{"formula": "W2Mo2P5As3", "sg": "No. 8", "case": "Mo_W (q = 0) defect (next to 3 As and 4 P), periodic cell with 36 atoms", "xc": "MVS", "DOS near E_F (about ±0.4 eV) [states/eV per atom]": 0.193}
{"formula": "Y8CTe3S3", "sg": "No. 166", "xc": "HSE", "DOS near E_F (about ±0.4 eV) [states/eV per atom]": 0.370}
{"formula": "Mo2NiAl5", "sg": "No. 123", "case": "V_Ni (q = 0) defect, periodic cell with 32 atoms", "xc": "DFT-LDA", "DOS near E_F (about ±0.4 eV) [states/eV per atom]": 0.612, "spin polarization around the Fermi energy [%]": -8.95, "total magnetic moment per cell [μ_B]": 1.077, "maximum local spin moment [μ_B]": 0.262}
{"formula": "NiAgIn4", "sg": "No. 123", "case": "V_In (q = 0) defect, periodic cell with 24 atoms", "xc": "HSE", "DOS near E_F (about ±0.4 eV) [states/eV per atom]": 0.345}
{"formula": "Ag2CuAlSn", "sg": "Fmm2", "xc": "rVV10", "DOS near E_F (about ±0.4 eV) [states/eV per atom]": 0.387}
{"formula": "L12-ordered CoPt3", "xc": "r2SCAN+rVV10", "DOS near E_F (about ±0.4 eV) [states/eV per atom]": 0.785, "spin polarization around the Fermi energy [%]": -17.73, "maximum local spin moment [μ_B]": 2.271, "experiment": "ordered moment 1.64 μB (Cu3Au type, for Co, atomically ordered)"}
{"formula": "NiAg11Sn4", "sg": "No. 25", "xc": "r2SCAN+SOC", "DOS near E_F (about ±0.4 eV) [states/eV per atom]": 0.325}
{"formula": "IrRh5Pt4", "sg": "No. 123", "case": "Au_Rh defect (site 1 of 3), 5% Au-doped", "xc": "GGA-PBEsol", "DOS near E_F (about ±0.4 eV) [states/eV per atom]": 1.446}
{"formula": "Sr4Zn3Ga", "sg": "Pmm2", "case": "neutral Ga interstitial, 32-atom cell", "xc": "HSE", "DOS near E_F (about ±0.4 eV) [states/eV per atom]": 0.638}
{"formula": "Mg2Si", "sg": "P4/nmm", "xc": "vdW-DF", "remark": "doubtful", "DOS near E_F (about ±0.4 eV) [states/eV per atom]": 0.250}
{"formula": "Hf3ZrNb2V2N8", "sg": "P1", "xc": "GGA-PBEsol", "DOS near E_F (about ±0.4 eV) [states/eV per atom]": 0.304, "energy relative to the composition-weighted average of Hf2NbVN4 and Zr2NbVN4 in their Cm forms [meV atom⁻¹]": -1.627}
{"formula": "Mg4Sc3Ag", "sg": "No. 123", "case": "Hf_Sc defect (14-fold site), substitution level 1/12", "xc": "HISS", "DOS near E_F (about ±0.4 eV) [states/eV per atom]": 0.537}
{"formula": "Fe2PtPdGaSi", "sg": "No. 99", "xc": "SCAN+rVV10", "DOS near E_F (about ±0.4 eV) [states/eV per atom]": 0.541, "spin polarization around the Fermi energy [%]": -59.26, "maximum local spin moment [μ_B]": 2.570}
{"formula": "SrPdAg4", "sg": "No. 187", "xc": "SOGGA", "DOS near E_F (about ±0.4 eV) [states/eV per atom]": 0.303}
{"formula": "CuGa2Te4", "sg": "P-42m", "xc": "GGA-PBEsol", "DOS near E_F (about ±0.4 eV) [states/eV per atom]": 0.436}
{"formula": "CaCuO2", "sg": "No. 65", "case": "V_Cu (q = 0) defect (10-fold site), periodic cell with 32 atoms", "xc": "HSE", "DOS near E_F (about ±0.4 eV) [states/eV per atom]": 0.163}